{"formula": "Hf2ZnIn", "case": "(110) thin film, about 8 Å thick, with Mg for the outermost In", "xc": "HSE06", "calculated band gap Eg [eV]": 0.00}
{"formula": "UAu2", "sg": "P6/mmm", "case": "Ga substituting for Au, 1 in 24", "xc": "GGA-PBEsol", "remark": "not the ground state", "cell parameter a [angstrom]": 4.777, "unit-cell edge length c [angstrom]": 2.930, "doped-site bond distance d_avg, averaged over the 11 nearest neighbours [angstrom]": 2.975, "volume change per atom [%]": -0.182}